DFT results

[GGA-PBEsol] Ti3Se4 (space group P63/m, No. 176): magnetic moment = 0.0 Bohr magnetons per atom
[HSE] TiSiO4 (space group Cmmm, No. 65): magnetic moment = 0.0 Bohr magnetons per atom
[r²SCAN] Lu3GaSe2 (space group I4/mmm): magnetic moment = 0.0 Bohr magnetons per atom
[HSE] Rb2SnTe3 (space group P-1, No. 2): magnetic moment = 0.0 Bohr magnetons per atom
[r²SCAN] TiMoN2 (space group P63/mmc, No. 194): magnetic moment = 0.0 Bohr magnetons per atom
[r2SCAN+D4] Ti2Al2C (space group P-3m1): magnetic moment = 0.0 Bohr magnetons per atom
[r²SCAN] Ga2BiSb2 (space group R3m, No. 160): magnetic moment = 0.0 Bohr magnetons per atom
[r²SCAN] pyrite-type OsTe2: magnetic moment = 0.0 Bohr magnetons per atom
[r2SCAN+rVV10] InGaS2 (space group Pnma, No. 62): magnetic moment = 0.0 Bohr magnetons per atom
[r²SCAN] Pb4Sn2TaAsO13 (space group Pc, No. 7): magnetic moment = 0.0 Bohr magnetons per atom
[r2SCAN+rVV10] Mg2RhSb (space group F-43m, No. 216): magnetic moment = 0.0 Bohr magnetons per atom
[r²SCAN] Rb4K2O (space group I4/mmm): magnetic moment = 0.0 Bohr magnetons per atom
[r2SCAN+U] Ti4V2O11 (space group P-1, No. 2): magnetic moment = 0.0 Bohr magnetons per atom
[r²SCAN] TaW2B (space group Cmcm, No. 63): magnetic moment = 0.0 Bohr magnetons per atom
[r²SCAN] Hf2Ta2C2AsP (space group P-6m2, No. 187): magnetic moment = 0.0 Bohr magnetons per atom
[r²SCAN] MgRu2Ir3 (space group P-62m, No. 189): magnetic moment = 0.0 Bohr magnetons per atom